Calculated properties

At the r²SCAN on r²SCAN+rVV10 geometries level, a surface F atom (bonded to Al; level with the adsorbate-free surface's top heavy atom; F-Al 1.66 Å; one of 2 alike) beside reacted SiMe3Cl (split into C3H9Si (on F) and Cl (on Al)) on AlN(0001), with three F for every four top Al atoms (coverage 1.00 per nm²) (remark: the slab has an unscreened polarization field; other products may be lower) shows an atoms-in-molecules (AIM) charge on F in the ground state of -0.86 e, an atoms-in-molecules (AIM) charge on F with the core vacancy present and its charge counted of -0.02 e and a full span of initial-state F 1s XPS shifts within the set of like atoms (highest − lowest) of 0.14 eV.
At the r²SCAN on r²SCAN+rVV10 geometries level, an F atom (bonded to Si of the surface; one of 3 alike) of reacted ClF3 (split into Cl (on Si) and 3 × F (on Si)) on Si0.5Ge0.5(100)-(2×1), with one Cl on each dimer atom (coverage 0.82 per nm²) (remark: one random arrangement of the alloy; other products may be lower) shows an atoms-in-molecules (AIM) charge on F in the ground state of -0.85 e, an atoms-in-molecules (AIM) charge on F with the core vacancy present and its charge counted of -0.05 e, a gain in QTAIM electron population of the adsorbate due to the core hole (exaggerates the charge transfer) of 0.17 and a full span of initial-state F 1s XPS shifts within the set of like atoms (highest − lowest) of 0.37 eV.
At the r²SCAN on r²SCAN+rVV10 geometries level, an F atom (bonded to Si; one of 2 alike) of intact adsorbed SiF4 on clean GaN(10-10) surface (coverage 1.01 per nm²) (remark: partly dissociated, with a bond stretched by over 18%) shows an atoms-in-molecules (AIM) charge on F in the ground state of -0.83 e, an atoms-in-molecules (AIM) charge on F with the core vacancy present and its charge counted of 0.00 e and a gain in QTAIM electron population of the adsorbate due to the core hole (exaggerates the charge transfer) of 0.18.
At the r²SCAN on r²SCAN+rVV10 geometries level, an F atom (bonded to 2 Hf of the surface) of reacted F2 (split into 2 × F (on Hf)) on hydroxylated m-HfO₂(-111) with 2.3 terminal OH, 2.3 bridging OH and 2.3 H₂O per nm² (coverage 0.76 per nm²) (remark: other products may be lower) shows an atoms-in-molecules (AIM) charge on F in the ground state of -0.78 e, an atoms-in-molecules (AIM) charge on F with the core vacancy present and its charge counted of -0.03 e and a gain in QTAIM electron population of the adsorbate due to the core hole (exaggerates the charge transfer) of 0.24.
According to r²SCAN on r²SCAN+rVV10 geometries, an F atom (in F4S; bonded to S; F-S 1.58 Å) of reacted SF6 (split into F4S (on La) and 2 × F (on La)) on unfunctionalized (0001) face of hexagonal La₂O₃ (coverage 0.83 per nm²) (remark: other products may be lower) has an atoms-in-molecules (AIM) charge on F in the ground state of -0.67 e.
According to r²SCAN on r²SCAN+rVV10 geometries, an F atom (in F5W; bonded to W) of the adsorbed product of the step O-H* + WF6 → O-WF5* + HF on hydroxylated rutile-phase SnO₂(110) with 4.7 on-top OH and 4.7 bridging OH per square nanometre (coverage 0.78 per nm²) (remark: the product may have lower forms) has an atoms-in-molecules (AIM) charge on F in the ground state of -0.61 e.